{"compound": "zinc-blende GaAs", "space_group": "F-43m, No. 216", "system": "Ga-site W (W(Ga)), charge +1, spin 1, about Td symmetry, nucleus: Ga with 4 As at 2.45 to 2.49 Å, 4.04 Å from the atom with the most spin, mean of 12 alike", "method": "DFT-HSE06", "remark": "the isotropic part lacks core polarization", "⁶⁹Ga isotropic hyperfine coupling [MHz]": 52.7, "b(⁶⁹Ga) (axial hf term, A∥ = a + 2b) [MHz]": 3.01}
{"compound": "GeS2 with an amorphous structure", "system": "one NH3 molecule, at one cell's bottleneck, in a ring of 9 Ge and 9 S atoms, centred 2.21 Å from the nearest atom of the undisturbed glass, closest contact N to Ge 2.17 Å", "method": "r2SCAN+rVV10", "remark": "a learned potential made the glass; a lower path may be missing; the top is approximate, as no saddle converged", "jump distance [Å]": 4.7, "largest net host-atom displacement for the hop across the barrier [Å]": 1.1, "Em of that single hop from its higher-energy site (coarser settings) [eV]": 0.05, "diffusion barrier of that individual hop from its more stable site, with coarser settings [eV]": 0.37}
{"compound": "(10-10) surface of β-Si3N4 terminated by NH2 (4.5 nm⁻²) and NH (4.5 nm⁻²)", "system": "etch step (*N)3Si(NH2) + HF(g) → (*N)2SiF(NH2) + *NH (HF breaking the Si-N back bond), cell area 1.32 nm²", "method": "HSE06-D3(BJ)//r2SCAN+rVV10", "computed band gap of the thin slab before the reaction step, including surface states [eV]": 4.67, "vacuum-referenced highest occupied eigenvalue of the slab prior to the step [eV]": -5.52, "vacuum-aligned LUMO level of the starting slab [eV]": -0.85, "computed gap between the highest occupied and lowest unoccupied levels of the thin slab at the TS, including surface states [eV]": 4.82, "computed gap between the highest occupied and lowest unoccupied levels of the thin slab with adsorbed products, including surface states [eV]": 4.84}
{"compound": "monoclinic HfO2", "space_group": "P21/c", "system": "In on Hf's site next to In on Hf's site, charge -1, spin 1/2, about C1 symmetry, nucleus: O with 1 Hf at 2.12 Å and 2 In at 2.19 to 2.27 Å, with the most spin", "method": "DD-PBE0 on HSE06 geometries", "remark": "this charge is never the stable one", "¹⁷O isotropic hyperfine coupling constant [MHz]": -42.9, "uniaxial hyperfine constant b of the oxygen-17 nucleus (A∥ = a + 2b) [MHz]": -124, "CQ(¹⁷O) [MHz]": -14.3, "spin density integrated over the atom's Voronoi cell [electrons]": 0.845}
{"compound": "surface reaction cyclo[C(O)CCCHCHCH](a) → CCCHCHCHCO(a) on the Ir(100) facet", "method": "harmonic transition-state theory on rev-vdW-DF2", "remark": "this method missed its lab check on barriers", "log10 of the forward rate constant in s⁻¹ at 200 °C": 5.6, "log10 of the forward rate constant in s⁻¹ at 300 °C": 6.9, "log10 of the forward rate constant in s⁻¹ at 400 °C": 7.9, "log10 of the reverse rate constant in s⁻¹ at 300 °C": 0.6}
{"compound": "Au", "space_group": "Fm-3m", "system": "interstitial He at the 1/2⟨110⟩ 60° dislocation, Burgers vector 1/2⟨110⟩, line along ⟨110⟩, glide plane (111), one defect per 8.7 Å of line", "method": "RPBE on PBEsol geometries", "remark": "the same calculation in r2SCAN missed its lab check in other metals", "binding energy to the dislocation (positive = attractive) [eV]": 1.05}
{"compound": "aqueous cleavage of the Si-O bond of Si(NH2)(OH)2-OSiH3 (a cluster model of silicon oxynitride) by HO2⁻ (keeping its O-O bond)", "system": "3 additional explicit water molecules, 1 M etchant, associative mechanism", "method": "ωB97M-V/SMD//B3LYP-D4", "remark": "this method missed its lab check", "largest free energy barrier at 25 °C measured from the reactants or any preceding minimum [kJ/mol]": 44.8, "log10 of the pseudo-first-order Eyring rate constant per bond in s⁻¹ at 25 °C and 1 mol/L etchant": 4.9, "log k2 (Eyring, per bond, k2 in M⁻¹ s⁻¹, 25 °C, infinite dilution)": 5.8}
{"compound": "α-AlF3(01-12), five-coordinated site", "system": "ligand transfer F* + AlCl(CH3)2 → Cl* + AlF(CH3)2, which hands Cl to a top Al atom (originally bonded to 5 F; already with 1 Cl in place of as many F), 1.92 nm² supercell", "method": "rev-vdW-DF2//r2SCAN+rVV10", "remark": "not checked against measurements", "lowest bound-state energy found, referenced to the separated reactants [eV]": -2.37}
{"compound": "amorphous multicomponent oxide with In, Ga and Zn cations in a mole ratio of 5:1:3", "system": "O vacancy holding one H (charge 0; as H on metal; the missing O was bonded to 1 Ga and 2 Zn; nearest metals Zn at 1.6 Å, Zn at 2.0 Å, Ga at 2.3 Å, In at 3.1 Å and Ga at 3.4 Å)", "method": "DFT-r2SCAN", "remark": "not checked against measurements; a learned potential made the glass; it may ionize in a larger cell; this form is never the stable one in HSE06", "standard deviation of the full EPR spectrum due to In, Ga and H hyperfine splittings [mT]": 66.9, "RMS field spread σB of the whole In, Ga and H EPR hyperfine pattern about its center of gravity (largest single-nucleus contribution excluded) [mT]": 43.9, "spin-density participation ratio normalised to a cell of about 170 atoms": 0.064}
{"compound": "substitutional carbon defect (C_Si) near the SiO2-on-SiC interface (4H polytype, (11-20) plane)", "system": "2.1 Å into the amorphous SiO2 from interface 2, at a site bonded to 4 O, Fermi level at the VBM of 4H-SiC, against graphite and Si", "method": "HISS", "remark": "one site in one model; includes a wider rearrangement of the stack; involves a charge that breaks a bond of the interface's own; not checked against measurements", "E_form(q = -1) [eV]": 9.69}
{"compound": "InGaZnO4 quenched into the amorphous state at 270 K ps⁻¹", "system": "In atom (neighbours O at 2.10, 2.12, 2.15, 2.17 and 2.25 Å; H at 2.30 Å; nearest metal Zn at 3.07 Å; 2.28 Å from the defect) at an O vacancy holding one H (charge 0; as H on metal; the missing O was bonded to 2 In, 1 Ga and 1 Zn; nearest metals Ga at 1.8 Å, Zn at 2.0 Å, In at 2.3 Å, In at 3.6 Å and In at 3.7 Å)", "method": "HSE06 on r2SCAN geometries", "remark": "a learned potential made the glass; this form is never the stable one in HSE06", "site-projected s spin magnetisation (PAW sphere) [electrons]": 0.003, "on-site p spin magnetisation within the PAW radius [electrons]": 0.001, "on-site d spin population (PAW sphere) [electrons]": 0.000}
{"compound": "amorphous In-Ga mixed oxide with a molar In-to-Ga ratio of 2:1", "system": "Ga atom (bonded to 5 O; 2.91 Å from the defect) at an O vacancy holding one H (charge -1; as H on metal; the missing O was bonded to 2 In and 2 Ga; nearest metals In at 1.6 Å, In at 2.0 Å, Ga at 2.2 Å, Ga at 3.0 Å and Ga at 3.3 Å)", "method": "HSE06 on r2SCAN geometries", "remark": "such values missed their lab check; a learned potential made the glass; it may ionize in a larger cell; metals trap two of the electrons, and in HSE06 such forms are almost never as stable as charge +1; includes a lasting rearrangement of the glass", "⁷¹Ga QCC (C_Q) [MHz]": -20.5}
{"compound": "amorphous multicomponent oxide with In, Ga and Zn cations in a mole ratio of 1:2:1", "system": "H atom (neighbours Zn at 1.71 Å (which has 3 O), In at 1.98 Å (4 O); nearest O at 2.72 and 2.80 Å) at an O vacancy holding one H (charge 0; as H on metal; the missing O was bonded to 1 In, 1 Ga and 1 Zn; nearest metals Zn at 1.7 Å, Ga at 2.0 Å, In at 2.6 Å, Ga at 3.1 Å and Ga at 3.3 Å)", "method": "HSE06 on r2SCAN geometries", "remark": "not checked against measurements; a learned potential made the glass; it may ionize in a larger cell; this form is never the stable one in HSE06", "¹H Fermi contact hyperfine coupling [MHz]": 79, "principal value of A(¹H) with the smallest magnitude [MHz]": 71.0, "middle eigenvalue of the ¹H hyperfine matrix (ordered by magnitude) [MHz]": 71.0, "principal ¹H hyperfine coupling constant of greatest magnitude [MHz]": 94.0}
{"compound": "amorphous In-Zn mixed oxide with a molar In-to-Zn ratio of 2:1", "system": "O atom (neighbours Zn at 2.00 Å (which has 4 O), In at 2.08 Å (3 O), In at 2.10 Å (4 O); 3.73 Å from the defect) at an O vacancy holding one H (charge 0; as H on metal; the missing O was bonded to 2 In and 2 Zn; nearest metals Zn at 1.8 Å, Zn at 2.1 Å, In at 2.5 Å, In at 2.8 Å and In at 3.1 Å)", "method": "HSE06 on r2SCAN geometries", "remark": "a learned potential made the glass; it may ionize in a larger cell; this form is never the stable one in HSE06", "site-projected s spin magnetisation (PAW sphere) [electrons]": 0.009, "on-site p spin magnetisation within the PAW radius [electrons]": 0.079}
{"compound": "Pt2Al3", "space_group": "P-3m1, No. 164", "system": "freestanding NW (wire axis ∥ [2-1-10], D = 1.18 nm), periodic Al17Pt12 cell of 29 atoms, current parallel to the wire, at 300 K", "method": "PBEsol on rescaled r2SCAN geometries", "remark": "not checked against measurements; partly reconstructed from the ideal cut", "ballistic conductance [G₀]": 5.60, "ballistic conductance per unit area [×10¹⁵ S/m²]": 0.396, "(G_bal/A)/(G_bal/A)_bulk": 0.817, "σ/σ_bulk in the constant relaxation time approximation with τ = τ_bulk": 0.383}
{"compound": "tetragonal GeO2", "system": "Ge-site Y (Y(Ge)), total magnetic moment 1 μB for q = 0 and 0 μB for q = -1", "method": "DD-r2SCAN", "remark": "such values missed their lab check", "Eem for electron capture at q = 0 (vertical, if radiative) [eV]": 2.49, "vertical optical transition energy for hole ionization at q = 0 [eV]": 2.51}